Task: estimate the r²SCAN+D3(BJ)-ATM+SOC result for beta-InSe.
Answer: enthalpy of formation -0.66 eV/atom
As measured, InSe (phase not stated) has a formation enthalpy of -120 kJ/mol, or -0.622 eV/atom.

Task: estimate the PBE result for the (112̄0) surface of PdNi in R3̄m (5.4 Å film).
Answer: workfunction 4.68 eV

Task: estimate the LDA result for Mo₅As₄ in I4/m.
Answer: DOS near EF (about ±0.4 eV) 0.494 states/eV per atom

Task: estimate the revPBE+D3(BJ) result for ordered Na₀.₅Li₀.₅Cl in P4/mmm (remark: doubtful: the cell and its end members may not have kept one structure).
Answer: formation energy referenced to the Fm3̄m phases of NaCl and LiCl 47.33 meV atom⁻¹

Q: What does WC give for the (101) surface of MnFe in P4/mmm (5.9 Å film) (remark: doubtful: it includes the strain energy of another functional's geometry)?
A: The surface energy σ is 3.15 J/m^2.

Q: What does PBEsol give for the (10-10) surface of wurtzite AlP in P63mc (16.7 Å film)?
A: The VBM depth below vacuum is 5.69 eV.

Q: What does HSE06 give for ordered W₀.₅Mo₀.₅O₃ in P4cc?
A: The calculated energy band gap is 1.89 eV.

Task: estimate the optB88-vdW result for the (001) surface of t-LaNbO₄ (11.5 Å film) (remark: doubtful: it includes the strain energy of another functional's geometry).
Answer: surface energy σ 0.95 J/m^2

Q: What does HSE06 give for Ti₂CoIrSb₂ in P4̄m2?
A: The calculated energy band gap is 1.11 eV.

Task: estimate the PBE result for the (101̄1) surface of MgAl₄ in R3̄m (10.1 Å film).
Answer: calculated energy band gap 0.00 eV

Task: estimate the LDA result for In₂GaAlSb₂As₂ in Pmm2.
Answer: polycrystalline longitudinal sound velocity 4.186 km s⁻¹, isotropic aggregate VS 2.284 km s⁻¹ and θD from elastic constants 250.4 K

Task: estimate the PBEsol result for the (112̄0) surface of MgS₂ in R3̄m (3.9 Å film).
Answer: EA 3.94 eV